{"compound": "single Rh adatom on diamond(111), with one H on each top C atom", "method": "transition-state theory on r2SCAN+rVV10", "remark": "this method missed its lab check on barriers; it has partly or wholly broken a bond of the surface; the prefactor is assumed, and may be tenfold off", "k_hop per path along the easiest direction (T = 25 °C) [s⁻¹]": 6.6e-10, "k_hop per path along the easiest direction (T = 100 °C) [s⁻¹]": 2.2e-05, "k_hop per path along the easiest direction (T = 250 °C) [s⁻¹]": 3.3, "k_hop per path along the easiest direction (T = 400 °C) [s⁻¹]": 2600}
{"compound": "Si", "space_group": "Fd-3m", "system": "recoiling Si atom, bonded to 4 Si, 144-atom cell at 0 K, kicked along [-1 -0.52 -0.09], 43° from pointing at a bonded neighbour, on a line that passes 1.2 Å from the Si atom 3.7 Å ahead", "method": "r2SCAN molecular dynamics", "maximum PKA displacement at a recoil energy of 20.6 eV [Å]": 3.14, "maximum PKA displacement at a recoil energy of 24.8 eV [Å]": 3.22, "maximum PKA displacement at a recoil energy of 29.7 eV [Å]": 4.29, "maximum PKA displacement at a recoil energy of 32.6 eV [Å]": 4.49, "maximum PKA displacement at a recoil energy of 35.7 eV [Å]": 4.76}
{"compound": "aqueous cleavage of the Si-O bond of Si(OH)-O at a corner of the prism Si6O9, on the edge between its two triangles, whose other corners bear H (a cluster model of SiO2) by acid hydrolysis with H3O⁺", "system": "3 further explicit waters, etchant at 1 mol/L, associative path", "method": "ωB97M-V/C-PCM//B3LYP-D4", "remark": "this method missed its lab check; probably too high, as the hydronium must stay beside the bond", "Gibbs free energy of activation ΔG‡ at 25 °C for the greatest climb from the reactants or any previously reached minimum [kJ mol⁻¹]": 98.9, "log10 k (Eyring, per bond, k in s⁻¹, 25 °C, 1 M etchant)": -4.5}
{"compound": "gas-phase dissociative electron attachment e⁻ + ZnEtI → ZnEt + I⁻", "method": "B2GP-PLYP-D3(BJ)//ωB97X-D3(BJ)", "remark": "not checked against measurements", "thermochemical threshold Eth(0 K) [eV]": 0.50}
{"compound": "Bi at the Σ5 symmetric tilt grain boundary on the (310) plane with [001] tilt axis in fcc Cu", "system": "substituting on the most open Cu site, one solute atom per 0.81 nm²", "method": "r²SCAN", "remark": "this method missed its lab check", "solute binding energy relative to a substitutional site in bulk Cu, negative if bound [eV]": -1.56}
{"compound": "gas-phase dissociative electron attachment e⁻ + Ru(EtCp)Me(CO)2 → RuMe(CO)2 + EtCp⁻", "method": "B2GP-PLYP-D3(BJ)//ωB97X-D3(BJ)", "remark": "not checked against measurements", "thermochemical threshold Eth(0 K) [eV]": 2.93}
{"compound": "polar orthorhombic (Pca21) Hf0.5Zr0.5O2 with Y on 3.12% of the cation sites and H on 1.56% of the anion sites", "system": "stress-free, one quasi-random Zr16Hf15YO63H cell", "method": "r2SCAN+rVV10", "ECN of O": 3.4, "average bond distance of O to its bonded neighbors [Å]": 2.139, "ECN of H": 3.0, "average bond distance of H to its bonded neighbors [Å]": 2.144}
{"compound": "gas-phase dissociative ionization e⁻ + MoCpH(CO)3 → MoCp(CO)3 + H⁺ + 2 e⁻", "method": "PBE0-D3(BJ)//ωB97X-D3(BJ)", "remark": "not checked against measurements", "thermochemical threshold Eth(0 K) [eV]": 16.41}
{"compound": "gaseous Al(CF3)3", "system": "name: tris(trifluoromethyl)aluminium", "method": "ωB97X-D3(BJ)", "Hirshfeld charge on Al [e]": 0.61, "Hirshfeld charge on each trifluoromethyl ligand [e]": -0.21}
{"compound": "Si0.5Ge0.5(100)-(2×1) with one F per dimer atom", "system": "etch step (*Ge)2GeF2 + H(g) → (*Ge)GeHF2 + *Ge• (H• breaking the Ge-Ge back bond; once the site has reacted with 1 F2), 1.22 nm² cell", "method": "r2SCAN+rVV10", "remark": "its electronic state is in doubt; one random arrangement of the alloy", "difference in zero-point vibrational energy between the product and the separated reactants [eV]": 0.20}
{"compound": "reaction Rh(C2H4)2(Cp)* + O* → Rh(cyclo[CCHCHCHCH])(C2H4)2* + OH* on Rh(111) precovered with 5.1 O per nm²", "system": "1.57 nm² cell", "method": "r2SCAN+rVV10//rev-vdW-DF2", "remark": "the same calculation in rev-vdW-DF2 missed its lab check on clean surfaces' barriers; the slab's lower magnetic state isn't used; the clean surface's cell may differ in width", "ETS(covered) − ETS(clean), both relative to the gas phase [eV]": 0.59}
{"compound": "gaseous NbOCl⁻", "system": "anion of: chlorooxoniobium", "method": "ωB97M-V//ωB97X-D3(BJ)", "spin degeneracy of the electronic ground state": 4}